Formula & Space group & Theory & Formation enthalpy [eV/atom] \\
\hline
orthorhombic Cr2S2Cl & #62 & r2SCAN & -1.03 \\
monoclinic Mg2CrP2O8 & #14 & r²SCAN+U & -2.72 \\
tetragonal MgHo2Si2 & #127 & PBE & -0.71 \\
triclinic V2Li3O5 & #2 & r2SCAN & -2.53 \\